DFT results

| compound | space group | theory | valence-band spin-splitting energy [meV] | α (VB spin splitting) [eV Å] | magnitude of the conduction-band spin splitting [meV] | spin-splitting coefficient α for conduction electrons [eV Å] |
|---|---|---|---|---|---|---|
| Hg3SnTe2Cl6 | C2/m | r2SCAN+SOC | 0.00 | 0.00 | 0.00 | 0.00 |